{"formula": "interstitial H near the interface of nitrided SiO2 on 4H-SiC(11-20)", "case": "5.3 Å into the 4H-SiC from interface 2, bonded to 1 C + 1 Si at charge +1, bonded to 4 Si at charge -1", "xc": "HISS", "remark": "one site in one model; its depth differs with its charge; the same calculation in HSE06 missed its lab check", "position of the +1/-1 charge transition level relative to the valence-band maximum of 4H-SiC [eV]": 2.17}